Computed values

Task: estimate the PET-OMat-S (machine-learned potential) result for tetragonal Fe5Co3Mn2 (P4/mmm).
Answer: lowest Γ-point phonon frequency excluding acoustic modes (imaginary reported as negative) 86.64 cm-1

Task: estimate the PET-MAD-S 1.6 (machine-learned potential) result for hexagonal LaIr3Ge2 (P6/mmm).
Answer: V/N 17.8 Å³/atom

Q: What does PBE+D3(BJ) give for trigonal ordered In0.5Ga0.5Se0.5S0.5 (P3m1) (1 GPa)?
A: The V/N is 24.6 Å³/atom.

Task: estimate the DFT-r2SCAN result for PbHfSi3O9 (P-6c2).
Answer: V/N 13.7 Å³/atom

Q: What does DFT-PBE give for cubic ordered Sn0.125Si0.875 (P-43m) (biaxially strained by -0.5% in the (001) plane)?
A: The computed Eg is 0.19 eV.

Q: What does SevenNet-l3i5+D3(BJ) (machine-learned potential) give for monoclinic ScNbCl8 (P2)?
A: The lowest Γ-point phonon frequency excluding acoustic modes (imaginary reported as negative) is 42.64 cm-1.

Q: What does mBJ give for tetragonal YSc2AlN4 (I4/mmm)?
A: The computed direct gap Eg,dir is 1.315 eV.

Task: estimate the DFT-PBE result for orthorhombic NbMoRuCo (Pmmm) (biaxially strained by +1.2% in the (001) plane).
Answer: a 3.762 Å, unit cell dimension b 3.969 Å, unit-cell parameter c 3.890 Å, crystallographic density Dx 9.976 g cm⁻³, mean NN distance 2.706 Å and shortest Co–neighbor distance in the first coordination shell 2.706 Å

Q: What does TASK give for wurtzite GaP?
A: The hole conductivity effective mass (directional harmonic mean) is 0.315 m₀.
In experiments on GaP (F-43m), the hole mass is 0.6 m_e (weighted average).

Task: estimate the DFT-r2SCAN result for orthorhombic TiWCN (Pmm2) (remark: doubtful: it includes the strain energy of another functional's geometry).
Answer: formation energy per atom -0.62 eV per atom

Q: What does DFT-PBE give for orthorhombic TiIr2NbO8 (Cmmm) (4 GPa)?
A: The V/N is 11.0 Å³/atom.

Q: What does DFT-r2SCAN give for trigonal SnSi5Ge6 (P3m1) (biaxially strained by -3% in the (0001) plane)?
A: The V/N is 21.4 Å³/atom.